DFT results

In3Au3Pd2 in P-62m by r2SCAN meta-GGA -> density of states N(E) averaged over approximately EF ± 0.2 eV 0.203 states/eV per atom
EuHCl in P4/nmm by PBEsol+U -> maximum local spin moment 6.775 Bohr magnetons
MgZn3STe3 in Amm2, -1% uniaxial strain along [100] by HSE06 hybrid DFT -> unit cell dimension a 4.231 Å, unit-cell parameter b 8.558 Å, length of lattice vector c 12.17 Å, mass density 4.787 g/cc, average nearest-neighbour interatomic distance 2.555 Å, minimum first-shell distance around Zn 2.430 Å
Al8Pt4IrAg in P2/m by PET-OMat-S (machine-learned potential) -> volume 15.8 Å³ per atom
Ru3V3Nb2 in Cmmm by r2SCAN-L -> density of states N(E) averaged over approximately EF ± 0.2 eV 0.860 states/eV per atom
In2Pd2AgNi in P3m1 by HSEsol -> computed VBM–CBM gap 0.00 eV
Ni2FeMn in Pmmm, uniaxially strained by +1.5% along [001] by GGA-PBEsol (remark: not the ground state) -> density of states N(E) averaged over approximately EF ± 0.2 eV 1.252 states/eV per atom, avg. Fermi velocity vF 2.270 10⁵ m/s, spin polarization near EF 38.01 %, maximum local spin moment 2.322 Bohr magnetons, strain energy per atom 2.548 meV per atom
Zn2PbSe2Te in P3m1 by DFT-LDA -> effective mass of electrons 0.67 mₑ
LaNd2SnO in P4/mmm, -1% biaxial strain in the (001) plane by HSE06 hybrid DFT -> total magnetic moment per atom 1.58 μB per atom
Ni3CrSe2S2 in Cmm2 by r2SCAN meta-GGA -> density of states N(E) averaged over approximately EF ± 0.2 eV 1.012 states/eV per atom
Zn3FeHf4 in P4/mmm, AFM stacking of FM (001) layers by r2SCAN meta-GGA -> volume 17.3 Å³ per atom
MgCdGe2P3As in P1 by MACE-MPA-0 (machine-learned potential) -> volume 23.4 Å³ per atom